Relaxed structures from a DFT study of In on Si's site at the Si core of the 90° Shockley partial in SiC (F-43m)

They can include metastable forms and reference structures, such as a clean host or a free molecule. Learned potentials proposed many of the starting structures, and made any amorphous part.

The defect in the dipole's cell (C288InSi287, charge +2, net moment 1 μB), relaxed in r2SCAN:
576
Lattice="15.0888 -15.1411 0.0158 16.9147 15.1411 -0.0209 0 0 12.3218" pbc="T T T"
Si 17.463 -12.278 0.012
C 8.443 -7.889 0.015
Si 15.608 -7.254 0.005
Si 20.907 -7.243 0.006
C 15.643 -5.364 0.004
C 20.927 -5.375 0.008
Si 22.7 -4.778 0.024
Si 6.597 -4.727 0.007
Si 17.432 -4.734 0.003
C 22.753 -2.896 0.024
C 27.849 -2.912 0.005
C 6.521 -2.835 0.003
C 17.534 -2.845 0
Si 2.889 -2.207 0.005
Si 8.32 -2.205 0.025
Si 14.025 -2.202 0
C 2.664 -0.31 0.005
C 14.264 -0.312 -0.002
C 16.269 2.212 -0.003
C 27.272 2.156 0.002
C 5.894 2.262 0.008
C 11.051 2.352 0.001
Si 18.079 2.843 -0.007
Si 12.828 2.911 0.003
C 18.15 4.732 0
C 23.549 4.678 0.027
C 7.575 4.835 0.003
C 12.864 4.77 0.008
Si 19.949 5.35 0.003
Si 25.352 5.322 0.002
Si 9.35 5.416 -0.001
Si 14.633 5.383 0.004
C 19.965 7.248 0
C 9.343 7.26 0.004
C 14.637 7.259 0.006
Si 11.109 7.867 0.022
Si 16.404 7.889 -0.001
Si 21.754 7.874 0.005
C 11.084 9.724 0.049
C 16.368 9.777 -0.006
C 21.729 9.777 -0.006
Si 12.831 10.362 0.005
Si 18.131 10.407 -0.01
Si 6.06 0.382 0.091
Si 10.964 0.525 0.094
Si 23.544 2.752 0.063
Si 24.524 -2.319 0.17
C 7.784 -0.406 0.216
C 25.058 -0.497 0.604
C 26.593 -0.491 1.313
Si 8.714 0.531 1.418
C 13.059 -12.937 1.541
Si 14.816 -12.295 1.545
C 14.742 -10.407 1.545
C 20.032 -10.358 1.538
Si 11.132 -9.81 1.549
Si 16.506 -9.768 1.546
C 11.131 -7.892 1.545
C 16.493 -7.884 1.544
Si 12.929 -7.258 1.546
Si 18.262 -7.248 1.545
C 12.964 -5.353 1.545
C 18.292 -5.368 1.543
C 7.55 -5.311 1.546
Si 9.372 -4.695 1.524
Si 14.771 -4.732 1.544
Si 20.066 -4.747 1.547
C 20.147 -2.866 1.54
C 9.419 -2.772 1.488
C 14.872 -2.836 1.544
Si 11.319 -2.177 1.528
Si 16.694 -2.206 1.537
C 22.169 -0.38 1.488
C 16.925 -0.318 1.522
Si 13.488 0.346 1.549
Si 18.758 0.312 1.496
Si 30.179 0.312 1.502
C 3.263 2.233 1.533
C 13.638 2.227 1.542
C 18.956 2.199 1.527
C 8.449 2.341 1.514
Si 26.27 2.723 1.549
Si 20.794 2.802 1.532
Si 4.979 2.921 1.531
Si 15.428 2.856 1.541
C 15.493 4.739 1.543
C 20.845 4.706 1.541
C 26.246 4.661 1.536
C 10.22 4.803 1.547
Si 6.691 5.435 1.53
Si 17.276 5.369 1.54
C 22.667 7.245 1.547
C 17.29 7.259 1.54
Si 13.751 7.879 1.548
Si 19.071 7.886 1.539
C 13.716 9.753 1.548
C 19.042 9.784 1.534
Si 15.465 10.397 1.534
Si 20.819 10.418 1.533
C 15.376 12.283 1.519
Si 17.114 12.928 1.517
C 16.905 14.821 1.502
C 21.773 -7.86 1.55
Si 23.546 -7.277 1.556
Si 7.544 -7.248 1.558
C 23.542 -5.435 1.562
Si 25.293 -4.829 1.627
C 3.825 -2.822 1.553
Si 21.923 -2.269 1.553
Si 26.967 -2.326 1.553
Si 5.602 -2.158 1.565
C 5.285 -0.264 1.619
C 11.685 -0.293 1.576
Si 3.461 0.35 1.567
Si 10.21 2.963 1.553
Si 22.654 5.32 1.566
Si 11.993 5.392 1.551
C 11.99 7.25 1.559
C 25.264 -2.989 1.715
C 24.385 2.106 1.655
Si 23.919 0.232 1.868
C 9.149 -0.291 3.013
C 29.286 -0.336 3.003
Si 21.338 0.269 3.017
Si 27.403 0.264 2.958
C 15.716 -12.927 3.085
Si 17.458 -12.279 3.091
C 12.054 -10.427 3.085
C 17.395 -10.399 3.088
Si 13.834 -9.784 3.085
Si 19.145 -9.75 3.087
C 8.444 -7.894 3.094
C 13.825 -7.889 3.084
C 19.131 -7.883 3.087
Si 15.608 -7.256 3.084
Si 20.892 -7.257 3.089
Si 10.239 -7.249 3.086
C 15.644 -5.366 3.083
C 20.901 -5.406 3.089
C 10.261 -5.322 3.079
Si 22.668 -4.837 3.094
Si 6.653 -4.654 3.09
Si 12.081 -4.714 3.087
Si 17.431 -4.735 3.083
C 22.674 -3.014 3.09
C 27.851 -2.9 3.1
C 12.16 -2.806 3.092
C 17.531 -2.847 3.079
C 6.651 -2.669 3.086
Si 2.861 -2.205 3.083
Si 14.021 -2.197 3.087
Si 19.323 -2.221 3.077
Si 8.606 -2.129 3.051
C 2.611 -0.311 3.079
C 14.272 -0.309 3.099
C 19.54 -0.334 3.055
Si 0.815 0.324 3.065
Si 16.099 0.327 3.077
Si 10.893 0.361 3.134
C 11.022 2.244 3.077
C 16.28 2.212 3.076
C 21.656 2.156 3.095
C 27.247 2.161 3.061
C 5.824 2.358 3.074
Si 18.087 2.841 3.072
Si 29.035 2.816 3.056
Si 12.799 2.867 3.087
Si 7.57 2.982 3.054
C 12.847 4.741 3.087
C 18.158 4.734 3.077
C 23.546 4.676 3.127
C 7.577 4.822 3.059
Si 25.353 5.318 3.084
Si 9.343 5.416 3.083
Si 14.622 5.369 3.084
Si 19.957 5.354 3.081
C 14.63 7.247 3.086
C 9.339 7.263 3.086
C 19.977 7.261 3.078
Si 11.109 7.857 3.104
Si 16.397 7.883 3.08
Si 21.772 7.895 3.083
C 11.092 9.705 3.13
C 16.361 9.77 3.075
C 21.764 9.824 3.073
Si 12.828 10.362 3.094
Si 18.123 10.402 3.071
C 18.025 12.292 3.06
Si 14.467 12.917 3.052
Si 5.999 0.508 3.194
Si 23.533 2.753 3.184
Si 24.356 -2.343 3.267
C 23.843 -0.511 3.731
Si 8.109 0.519 4.284
C 22.302 -0.499 4.404
C 26.737 -0.38 4.544
C 13.041 -12.94 4.619
Si 14.806 -12.299 4.624
C 14.736 -10.41 4.627
C 20.029 -10.359 4.635
Si 11.152 -9.791 4.627
Si 16.501 -9.77 4.627
C 11.144 -7.886 4.622
C 16.488 -7.886 4.627
C 21.775 -7.868 4.628
Si 12.936 -7.255 4.624
Si 18.257 -7.251 4.627
Si 23.546 -7.271 4.641
Si 7.545 -7.248 4.634
C 12.972 -5.355 4.621
C 18.285 -5.374 4.626
C 23.544 -5.421 4.646
C 7.551 -5.312 4.628
Si 20.058 -4.759 4.626
Si 9.369 -4.686 4.628
Si 14.775 -4.732 4.623
C 20.132 -2.888 4.622
C 3.808 -2.835 4.615
C 9.408 -2.751 4.633
C 14.879 -2.84 4.622
Si 21.905 -2.324 4.612
Si 26.961 -2.27 4.63
Si 5.573 -2.157 4.616
Si 16.695 -2.205 4.62
C 16.925 -0.318 4.617
Si 3.41 0.338 4.625
Si 18.737 0.316 4.6
Si 30.149 0.309 4.566
C 3.254 2.23 4.618
C 13.641 2.223 4.624
C 18.944 2.205 4.616
C 8.436 2.328 4.568
Si 20.775 2.817 4.62
Si 26.341 2.802 4.635
Si 4.971 2.919 4.62
Si 10.197 2.918 4.61
Si 15.428 2.851 4.619
C 15.494 4.736 4.622
C 20.838 4.717 4.625
C 26.282 4.704 4.619
C 10.214 4.776 4.614
Si 22.647 5.332 4.647
Si 6.694 5.42 4.606
Si 11.986 5.38 4.63
Si 17.277 5.365 4.619
C 11.987 7.241 4.64
C 17.29 7.255 4.619
C 22.665 7.252 4.627
Si 13.749 7.872 4.627
Si 19.07 7.881 4.618
C 13.717 9.744 4.627
C 19.037 9.777 4.61
Si 15.462 10.396 4.614
Si 20.814 10.412 4.609
C 15.37 12.285 4.599
Si 17.107 12.928 4.596
C 16.886 14.822 4.576
Si 25.301 -4.82 4.684
C 25.279 -2.97 4.739
Si 11.303 -2.162 4.655
C 5.161 -0.285 4.656
C 11.611 -0.275 4.7
Si 13.451 0.342 4.653
C 24.559 2.139 4.739
Si 24.989 0.259 4.952
C 7.792 -0.3 5.947
Si 21.511 0.26 6.047
C 10.276 -5.35 6.149
Si 8.317 -2.164 6.093
C 19.626 -0.337 6.102
C 29.365 -0.34 6.124
Si 27.568 0.263 6.079
Si 6.035 0.362 6.139
C 21.688 2.156 6.137
C 5.877 2.253 6.139
Si 7.587 2.953 6.114
C 7.577 4.801 6.135
Si 18.126 10.403 6.149
C 18.03 12.295 6.14
Si 14.472 12.907 6.141
C 15.712 -12.927 6.167
Si 17.454 -12.278 6.164
C 12.057 -10.419 6.171
C 17.396 -10.396 6.169
Si 13.836 -9.78 6.17
Si 19.146 -9.739 6.166
C 8.444 -7.893 6.173
C 13.824 -7.885 6.168
C 19.138 -7.869 6.169
Si 10.244 -7.259 6.162
Si 15.607 -7.253 6.168
Si 20.904 -7.242 6.167
C 15.643 -5.363 6.167
C 20.925 -5.374 6.169
Si 22.699 -4.779 6.184
Si 6.599 -4.718 6.164
Si 12.09 -4.727 6.162
Si 17.431 -4.733 6.166
C 22.752 -2.896 6.185
C 27.847 -2.915 6.167
C 6.521 -2.819 6.153
C 12.193 -2.831 6.163
C 17.533 -2.844 6.162
Si 2.87 -2.21 6.16
Si 14.033 -2.201 6.165
Si 19.334 -2.218 6.154
C 2.609 -0.316 6.169
C 14.292 -0.316 6.169
Si 0.799 0.323 6.152
Si 16.093 0.324 6.155
C 16.276 2.211 6.161
C 27.271 2.155 6.164
C 11.077 2.353 6.155
Si 18.08 2.843 6.156
Si 23.544 2.751 6.224
Si 29.045 2.827 6.153
Si 12.83 2.908 6.161
C 18.152 4.732 6.161
C 23.549 4.677 6.187
C 12.868 4.77 6.168
Si 19.95 5.35 6.164
Si 25.352 5.32 6.162
Si 9.344 5.402 6.152
Si 14.632 5.383 6.164
C 19.966 7.249 6.161
C 9.339 7.25 6.161
C 14.636 7.258 6.167
Si 11.105 7.861 6.182
Si 16.401 7.888 6.159
Si 21.755 7.875 6.164
C 11.082 9.72 6.209
C 16.363 9.774 6.154
C 21.729 9.78 6.152
Si 12.828 10.359 6.166
Si 24.523 -2.32 6.33
Si 10.916 0.509 6.27
C 25.058 -0.498 6.765
Si 8.796 0.518 7.255
C 26.592 -0.492 7.475
C 9.403 -2.779 7.598
C 22.169 -0.38 7.649
C 8.457 2.324 7.627
C 13.058 -12.937 7.706
Si 14.815 -12.294 7.708
C 14.742 -10.407 7.709
C 20.038 -10.373 7.699
Si 11.132 -9.811 7.712
Si 16.505 -9.768 7.709
C 11.131 -7.893 7.709
C 16.492 -7.884 7.708
C 21.775 -7.872 7.702
Si 7.544 -7.251 7.714
Si 12.929 -7.259 7.709
Si 23.546 -7.281 7.713
Si 18.261 -7.248 7.709
C 12.964 -5.355 7.71
C 18.291 -5.368 7.707
C 23.542 -5.438 7.721
C 7.548 -5.32 7.699
Si 9.367 -4.696 7.66
Si 14.77 -4.732 7.708
Si 20.066 -4.748 7.709
C 20.147 -2.866 7.701
C 3.82 -2.828 7.706
C 14.874 -2.838 7.71
Si 21.923 -2.269 7.714
Si 26.966 -2.327 7.714
Si 5.601 -2.196 7.707
Si 11.323 -2.169 7.681
Si 16.695 -2.205 7.702
C 5.306 -0.298 7.712
C 11.729 -0.3 7.731
C 16.931 -0.318 7.689
Si 3.429 0.348 7.69
Si 13.49 0.334 7.714
Si 18.76 0.312 7.66
Si 30.175 0.312 7.67
C 3.27 2.23 7.69
C 13.64 2.222 7.704
C 18.957 2.199 7.69
Si 26.27 2.722 7.711
Si 20.794 2.802 7.694
Si 4.991 2.909 7.656
Si 15.425 2.853 7.702
Si 10.205 2.964 7.68
C 15.494 4.738 7.703
C 20.845 4.706 7.702
C 26.245 4.661 7.698
C 10.22 4.806 7.702
Si 22.653 5.319 7.726
Si 6.699 5.419 7.673
Si 11.993 5.393 7.706
Si 17.275 5.367 7.701
C 22.666 7.242 7.707
C 11.99 7.251 7.719
C 17.29 7.258 7.7
Si 13.75 7.879 7.708
Si 19.07 7.883 7.699
C 13.716 9.753 7.709
C 19.039 9.781 7.693
Si 15.464 10.396 7.695
Si 20.816 10.411 7.689
C 15.375 12.282 7.682
Si 17.112 12.928 7.68
C 16.9 14.821 7.676
Si 25.292 -4.831 7.787
C 24.384 2.105 7.816
C 25.264 -2.99 7.876
Si 23.919 0.232 8.028
C 9.022 -0.353 8.889
Si 8.57 -2.156 9.149
Si 27.403 0.264 9.121
C 15.727 -12.926 9.248
Si 17.468 -12.277 9.249
C 12.053 -10.425 9.249
C 17.402 -10.401 9.249
Si 13.834 -9.783 9.248
Si 19.153 -9.758 9.246
C 13.824 -7.888 9.247
C 19.136 -7.89 9.247
Si 15.607 -7.256 9.247
Si 20.896 -7.265 9.245
Si 10.235 -7.242 9.246
C 15.644 -5.366 9.246
C 20.903 -5.412 9.248
C 10.252 -5.308 9.234
Si 6.649 -4.676 9.242
Si 12.076 -4.711 9.247
Si 17.431 -4.735 9.246
C 17.531 -2.848 9.242
C 6.642 -2.709 9.228
Si 2.875 -2.211 9.243
Si 19.324 -2.222 9.239
C 2.653 -0.309 9.245
C 19.542 -0.334 9.218
C 29.284 -0.336 9.169
Si 0.824 0.326 9.23
Si 16.101 0.326 9.244
Si 21.339 0.269 9.179
Si 10.839 0.366 9.202
Si 5.814 0.503 9.233
C 16.278 2.212 9.24
C 27.247 2.162 9.223
C 5.865 2.306 9.225
C 10.998 2.251 9.226
Si 18.086 2.841 9.234
Si 29.034 2.817 9.219
Si 12.787 2.866 9.235
Si 7.62 2.967 9.185
C 12.846 4.743 9.246
C 18.156 4.734 9.239
C 7.576 4.813 9.203
Si 25.352 5.318 9.245
Si 9.347 5.42 9.237
Si 14.622 5.369 9.242
Si 19.955 5.352 9.242
C 14.631 7.249 9.246
C 9.338 7.265 9.245
C 19.975 7.259 9.239
Si 16.399 7.884 9.24
Si 21.769 7.889 9.243
C 16.363 9.773 9.236
C 21.76 9.815 9.231
Si 18.126 10.403 9.231
C 18.035 12.297 9.221
Si 14.468 12.918 9.214
C 8.442 -7.894 9.254
Si 22.669 -4.839 9.254
C 22.675 -3.016 9.25
C 27.851 -2.899 9.262
C 12.151 -2.806 9.255
Si 14.017 -2.196 9.25
C 14.28 -0.309 9.266
C 21.657 2.155 9.256
Si 23.533 2.753 9.345
C 23.546 4.676 9.288
Si 11.111 7.859 9.264
C 11.092 9.707 9.291
Si 12.829 10.364 9.255
Si 24.356 -2.344 9.428
C 23.843 -0.512 9.892
C 22.303 -0.5 10.565
C 26.736 -0.379 10.706
Si 30.154 0.31 10.727
In 8.381 0.441 10.698
C 16.899 14.824 10.738
C 13.045 -12.939 10.78
Si 14.811 -12.298 10.785
C 14.739 -10.41 10.788
C 20.046 -10.374 10.791
Si 11.15 -9.787 10.789
Si 16.504 -9.771 10.788
C 11.14 -7.878 10.784
C 16.49 -7.887 10.787
C 21.78 -7.872 10.787
Si 12.934 -7.252 10.785
Si 18.259 -7.253 10.785
Si 23.549 -7.27 10.802
Si 7.543 -7.25 10.795
C 12.968 -5.353 10.782
C 18.287 -5.376 10.786
C 23.545 -5.421 10.807
C 7.546 -5.316 10.788
Si 20.06 -4.762 10.786
Si 25.302 -4.819 10.845
Si 9.355 -4.675 10.785
Si 14.773 -4.732 10.785
C 20.134 -2.89 10.782
C 3.831 -2.824 10.778
C 14.877 -2.84 10.784
C 9.374 -2.718 10.792
Si 21.906 -2.326 10.772
Si 26.961 -2.269 10.791
Si 5.616 -2.198 10.771
Si 11.276 -2.17 10.806
Si 16.695 -2.205 10.782
C 5.347 -0.285 10.803
C 11.526 -0.269 10.822
C 16.926 -0.319 10.781
Si 18.738 0.315 10.764
Si 3.445 0.358 10.789
Si 13.44 0.354 10.793
C 3.28 2.233 10.777
C 13.624 2.228 10.782
C 18.944 2.204 10.777
C 8.447 2.518 10.762
Si 20.774 2.816 10.781
Si 26.341 2.803 10.796
Si 5.003 2.909 10.802
Si 15.423 2.853 10.777
Si 10.207 2.975 10.764
C 15.491 4.738 10.782
C 20.837 4.716 10.787
C 26.281 4.707 10.781
C 10.236 4.818 10.777
Si 22.647 5.332 10.808
Si 6.708 5.416 10.766
Si 11.998 5.401 10.788
Si 17.276 5.366 10.779
C 11.996 7.256 10.801
C 17.29 7.257 10.78
C 22.663 7.25 10.789
Si 13.755 7.88 10.788
Si 19.071 7.883 10.779
C 13.722 9.75 10.788
C 19.042 9.782 10.771
Si 15.467 10.4 10.775
Si 20.821 10.411 10.771
C 15.377 12.289 10.76
Si 17.115 12.93 10.758
C 25.279 -2.969 10.9
C 24.559 2.14 10.9
Si 24.989 0.259 11.113
Si 21.512 0.26 12.208
Si 27.569 0.263 12.239
C 15.721 -12.926 12.324
C 12.057 -10.417 12.329
C 17.402 -10.397 12.327
Si 13.837 -9.779 12.329
Si 19.152 -9.739 12.327
C 13.824 -7.884 12.327
C 19.141 -7.87 12.324
Si 10.24 -7.251 12.324
C 10.267 -5.332 12.313
Si 12.086 -4.722 12.321
C 12.18 -2.821 12.319
Si 19.335 -2.219 12.314
C 19.628 -0.338 12.263
C 29.366 -0.339 12.281
Si 0.821 0.326 12.307
Si 16.086 0.326 12.311
C 21.688 2.156 12.297
Si 29.046 2.828 12.312
Si 7.594 2.998 12.306
C 18.043 12.302 12.301
Si 14.474 12.909 12.301
